Computed values

Task: estimate the PBE result for ordered AlAs0.5P0.5 (Pmmm) (3/3 superlattice).
Answer: energy of formation -0.3 eV/atom

Q: What does WC give for MgInNb6 (Pm-3) (1/1 superlattice) (remark: doubtful: it includes the strain energy of another functional's geometry)?
A: The energy of formation is 0.2 eV/atom.

Q: What does PW91 give for ordered TaSi0.5Ge0.5 (Pmm2)?
A: The energy of formation is -0.2 eV/atom.

Q: What does PBE give for K2La2BiSb (Imm2) (1 + 1 superlattice) (remark: doubtful: it includes the strain energy of another functional's geometry)?
A: The energy of formation is -0.5 eV/atom.

Q: What does PET-OMAD-S (machine-learned potential) give for AgPtCuAl (P4/mmm) (2/2 superlattice)?
A: The energy of formation is -0.4 eV/atom.

Q: What does MACE-MPA-0 (machine-learned potential) give for Ti4GaSn (P-6m2) (1 + 1 superlattice)?
A: The energy of formation is -0.4 eV/atom.

Task: estimate the PBEsol result for AlInGa2Sb4 (P222) (1/1 superlattice).
Answer: energy of formation 0.0 eV/atom

Q: What does rSCAN give for Al6SnAu (P4/mmm) (1/1 superlattice) (remark: doubtful: it includes the strain energy of another functional's geometry)?
A: The energy of formation is 0.1 eV/atom.